According to hybrid DFT (HSE06), Gd3ZrO5N [Cmc21] has an E$_{form}$ of -3.16 eV atom⁻¹. At the DFT (r2SCAN) level, MgPt$_{2}$Sn$_{3}$ [No. 132] shows a K$_{0}$ of 104 GPa. At the HSE06+D3 level, Cs$_{2}$MgGeTe$_{2}$Se$_{2}$ [No. 5] shows a theoretical E$_{g}$^dir of 2.54 eV, a theoretical E$_{g}$ (with SOC) of 2.35 eV, a volumetric mass density of 4.50 g/cc and an E$_{hull}$ (compound itself excluded from the hull) of 47 meV/atom. According to r²SCAN+rVV10, RuOsTe$_{4}$ [No. 18] has an E$_{form}$ of -0.28 eV atom⁻¹. At the DFT (r2SCAN) level, Zr$_{2}$CuBi$_{3}$ [No. 115] shows a mean atomic volume of 23.9 Å^3/atom. At the DFT (r2SCAN) level, La8LuSc7SbAsSe12S8Br2 [P1] shows a volumetric mass density of 5.15 g/cc, an E$_{hull}$ (compound itself excluded from the hull) of 49 meV/atom and an E$_{coh}$ per atom of 5.31 eV atom⁻¹. At the DFT (r2SCAN) level, NbCoSi [No. 62] shows a volumetric mass density of 7.55 g/cc, an E$_{hull}$ (compound itself excluded from the hull) of -91 meV/atom, an E$_{coh}$ per atom of 5.97 eV atom⁻¹ and a density of states at the Fermi level of 0.25 per eV per atom. According to hybrid DFT (HSE06), HfZrO$_{4}$ [No. 50] has an E$_{form}$ of -3.58 eV atom⁻¹. According to r²SCAN+rVV10, Ag$_{2}$AuIn$_{3}$O$_{6}$ [No. 12] has a K$_{0}$ of 135 GPa. According to HSEsol, CdZnSi$_{2}$As$_{4}$ [No. 121] has a theoretical E$_{g}$^dir of 0.60 eV, a theoretical E$_{g}$ (with SOC) of 0.49 eV, a volumetric mass density of 4.99 g/cc and an E$_{hull}$ (compound itself excluded from the hull) of 79 meV/atom. At the DFT (r2SCAN) level, Sc$_{4}$Hf$_{3}$Zr$_{2}$C$_{6}$N$_{2}$HF [No. 160] shows an elongation ratio of the Wulff shape of 1, a flatness of the Wulff polyhedron of 11.19, a percentage of total facet area from the dominant form in the equilibrium morphology of 83 %, a mean surface energy of the equilibrium morphology of 0.39 J/m^2 and a Wulff shape sphericity Ψ of 0.40. At the DFT (r2SCAN) level, the (021) surface plane of Hf$_{23}$TiO$_{24}$N$_{16}$ [No. 25] shows a specific surface energy of 1.21 J/m^2. At the DFT (r2SCAN) level, La$_{4}$Y$_{26}$HgN$_{30}$ [No. 47] shows a mean atomic volume of 16.0 Å^3/atom. According to r²SCAN+rVV10, LiGaAlSbO6 [Pna21] has a shear modulus of 63 GPa and an elastic modulus (E) of 166 GPa. At the RPBE level, Au$_{2}$Hg [No. 63] (slab: large) (remark: relaxed again to a b axis 7% longer than its try's) shows an OH adsorption energy (RPBE) of 1.00 eV and an OOH adsorption energy (RPBE) of 4.32 eV. At the r²SCAN+rVV10 level, Mg2Zn3As2Te2 [P-421m] shows a shear modulus of 20 GPa and an elastic modulus (E) of 52 GPa.